Computed values

La3Ir (Pnma), (100) surface, 3.7 Å film by r2SCAN+D3(BJ) → E_surf 1.16 J m⁻²
Ta4Ir (I4/m) by LDA → electronic DOS in a window of about ±0.4 eV centered on the Fermi energy 0.659 states/eV per atom
Ca2Ru3O8 (110) (C2/m), 14.9 Å thick film by r2SCAN → net spin moment 0.26 Bohr magnetons per atom
Fe3CoPtNi3 (P4mm), copper-for-nickel substitution (next to 4 Fe, 4 Ni and 4 Pt), substituted fraction x = 1/12 by PET-OMat-S (machine-learned potential) → substitution energy E_sub 0.18 eV
La6NO5 (C2/m), (010) surface, 5.4 Å film by BEEF-vdW → electronic DOS in a window of about ±0.2 eV centered on the Fermi energy 0.915 states/eV per atom
WPt3CuAg (I4/mmm) by r2SCAN → ΔHf -0.14 eV per atom
Si4CGe3 (P-4m2), tin-for-germanium substitution (site 1 of 2), substituted fraction x = 1/12 by BEEF-vdW → electronic DOS in a window of about ±0.4 eV centered on the Fermi energy 0.100 states/eV per atom
InSiTe3 (P-31m), sheet, 3 layers by r2SCAN+D3(BJ) → cleaving energy 0.29 J m⁻²